Calculations on the transition state in the aqueous cleavage of the Ti-O bond of Ti(OH)2F-OTi(OH)3 (a cluster model of TiO2) by acid hydrolysis with H3O⁺ (3 further explicit waters, etchant at 1 mol/L, hydrolysis; at this point: Ti-O breaks) with B3LYP-D4/C-PCM yield an interatomic distance r(Ti-O) for the bond to the departing group of 3.490 angstrom and an imaginary frequency magnitude of 43 1/cm.
Calculations on an O atom (neighbours Zn at 1.88 Å (which has 4 O), Zn at 1.91 Å (4 O), Zn at 1.91 Å (3 O); 3.13 Å from the defect) at an O vacancy (charge +1; the missing O was bonded to 4 Zn; nearest metals Zn at 1.8 Å, Zn at 2.1 Å, Zn at 2.3 Å, Zn at 2.6 Å and Zn at 3.6 Å) in amorphous In-Zn oxide (In:Zn = 1:5) with HSE06 on r2SCAN geometries (remark: not checked against measurements; a learned potential made the glass; it may ionize in a larger cell; this form is never the stable one in HSE06) yield an isotropic hyperfine interaction constant of the ¹⁷O nucleus of -64.5 MHz, a smallest-magnitude principal value of the ¹⁷O hyperfine tensor of -54.3 MHz, a ¹⁷O hyperfine tensor eigenvalue of second-largest magnitude of -54.7 MHz and a ¹⁷O HFC tensor principal value of greatest magnitude of -84.4 MHz.